DFT results

In experiments on InGaO3 (β-Ga2O3 type, C2/m) at ambient pressure, the band gap is 3.3 eV (approximate). HSE06@PBE predicts that hexagonal InGaO3 (at 3 GPa) has a calculated smallest direct gap of 3.541 eV.
GGA-PBE gives tetragonal BaMn9Sn4 (space group I4/mcm) a highest spin moment of any atom of 2.960 Bohr magnetons.
GFN1-xTB (tight binding) predicts that rhombohedral InGa2Al2P5 (space group R3m) (-1.5% biaxial strain in the (11-20) plane) has a V/N of 22.2 Å^3/atom.
SCAN predicts that trigonal Sn2C (space group P3m1) (remark: doubtful: it includes the strain energy of another functional's geometry) has a formation energy per atom of 0.68 eV per atom.
GGA-PBE predicts that hexagonal CoCu (space group P-6m2) has a N(E) within ~0.2 eV of EF of 1.002 states/eV per atom, an average Fermi velocity of 3.232 10⁵ m/s, a spin polarisation near the Fermi level of -67.35 %, a highest spin moment of any atom of 1.726 Bohr magnetons, a ħω_p (directional average) of 6.534 eV and an ab-plane unscreened plasma frequency of 6.888 eV.
HSE gives tetragonal HfZrTi2Se8 (space group P422) a calculated band gap of 0.50 eV.
PBEsol+D3(BJ) predicts that tetragonal CsNaPb2Br6 (space group P4/mmm) (at 2 GPa) has a V/N of 35.8 Å^3/atom.
MACE-MPA-0+D3(BJ) (machine-learned potential) predicts that trigonal HfSnSe4 (space group P-3m1) (+0.8% biaxial strain in the (0001) plane) has a V/N of 25.7 Å^3/atom.
GGA-PBEsol predicts that monoclinic LiAsP3O10H (space group C2) has a formation energy per atom of -1.90 eV per atom.
PET-MAD-S 1.6+D3(BJ) (machine-learned potential) gives monoclinic InGaPAs (space group Pm) a V/N of 23.8 Å^3/atom.
GGA-PBE predicts that cubic barium aluminum tantalate (space group Fm-3m) has a calculated band gap of 3.69 eV.
GGA-PBE predicts that trigonal In2NP (space group P3m1) has a lowest q = 0 optical phonon frequency ν_opt (minus sign if imaginary) of 60.72 cm⁻¹.